Simulation summary

crystal & case & functional & remark & result \\
\hline
non-crystalline GeS2 & reaction Ge-S + H2 → Ge-H + H-S of one molecule with one Ge-S bond, at one 2.22 Å bond picked as typical, with the attacked Ge bonded to 4 S, and the leaving S to 2 Ge at an angle of 106° to the bond, at the transition state & r2SCAN+rVV10 & a learned potential made the glass & Bader charge on the attacked Ge atom 1.42 e; Bader charge of the leaving sulfur -0.69 e; partial charge (Bader) on the attacking H of the molecule -0.25 e; Bader charge of the transferred hydrogen 0.20 e \\
non-crystalline GeSe & reaction Ge-Se + NH3 → Ge-NH2 + H-Se of one molecule with one Ge-Se bond, at one 2.4 Å bond picked as typical, with the attacked Ge bonded to 4 Se, and the leaving Se to 2 Ge at an angle of 98° to the bond, with the molecule beside it, before it reacts & r2SCAN+rVV10 & a learned potential made the glass; other bonds change too & Bader charge on the attacked Ge atom 0.94 e; Bader charge of the leaving selenium -0.59 e; Bader effective charge of the N atom originating from the molecule -1.30 e; Bader charge of the transferred hydrogen 0.46 e \\